Computed values

| crystal | space group | functional | remark | result |
|---|---|---|---|---|
| cubic Lu2MgS4 | #227 | r2SCAN | - | mean electron effective mass 0.47 m_e |
| trigonal KBaGa | #164 | r2SCAN | - | volume 50 Å³/atom |
| orthorhombic Ta5V | #65 | r2SCAN | - | ratio of the second-greatest to the greatest of the three principal plasma energies 0.83; share of sunlight that a flat surface absorbs 34 %; transmittance of daylight through a film 200 nm thick 0.00 %; plasmonic quality −ε1/ε2 at 555 nm 0.00; reflectance at 555 nm 46 %; contrast of the reflectance between polarisations at 555 nm 2 points |
| tetragonal MgZnTe2 | #115 | strained cells' levels (r2SCAN, without spin-orbit coupling) | - | holes' deformation potential 2.3 eV |
| monoclinic AuSCl | #14 | rev-vdW-DF2 | - | density 5.88 g/cm³; energy above competing phases 12 meV/atom |
| (20-1) monoclinic Sr3CaTi4O12 surface | #5 | r2SCAN | - | surface energy 1.2 J/m2 |
| orthorhombic BaMg2O3 | #36 | r2SCAN | - | formation energy -2.8 eV/atom |
| hexagonal SmPdZn | #189 | r2SCAN, for the best-conducting or the mean polarisation | above a zero of ε1 at 2.73 eV that is too damped to count | energy of the lowest plasmon for the best-conducting or the mean polarisation 12.56 eV |